RPBE run on 2H-aluminium nitride finished: theoretical minimum vertical band gap = 4.172 eV [lab value: band gap 6.2 eV (2H, direct)]
HSE06@PBE run on Ca2NH (dicalcium nitride hydride) (P-3m1) finished: theoretical minimum vertical band gap = 3.023 eV
HSE06 hybrid DFT run on TiSiN2O (010) (Cc), slab thickness = 8.7 Å finished: theoretical minimum vertical band gap = 2.951 eV
DFT-LDA run on HfO2 (hafnium(IV) oxide), (001) slab, around 8 angstroms thick, outermost hafnium swapped out for silicon finished: theoretical minimum vertical band gap = 3.235 eV
HSE06@PBE run on CsTlI2 (P-3m1), (10-10) surface, 13.5 Å film finished: theoretical minimum vertical band gap = 3.704 eV
PBE+D3(BJ) run on In3TeSeS (Cm) finished: theoretical minimum vertical band gap = 0.409 eV
DFT-LDA run on MgZn2Te3 (P3m1), (11-20) surface, 6.5 Å film finished: theoretical minimum vertical band gap = 1.885 eV
r2SCAN meta-GGA run on matlockite-type SrFBr (100), slab thickness = 6.3 Å finished: theoretical minimum vertical band gap = 4.431 eV